Simulation summary

Calculations on IrNiSe6 (No. 2) with r2SCAN shifted to the HSE06 gap yield a calculated energy difference ΔE (absorption onset minus band gap) of 0.20 eV, an E_onset (direct absorption, α = 10/μm) of 1.11 eV, an optical absorption coefficient for vertical transitions at a wavelength of 589 nm of 12 per μm and a maximum theoretical PV efficiency for a 0.5-micrometer-thick absorber (direct absorption only) of 24.5 %.